compound & symmetry & theory & p-type pinning level E$_{pin}$ − E$_{VBM}$ [eV] & n-type doping limit (E$_{CBM}$ − E$_F$) [eV] \\
\hline
LuTeBr & #59 & the study of doping limits (r²SCAN+rVV10, against HSE06's band edges) & -0.13 & -0.76 \\
CaMg$_2$Sb$_2$ & #164 & the study of doping limits (r²SCAN+rVV10, against HSE06's band edges) & -0.52 & -0.24 \\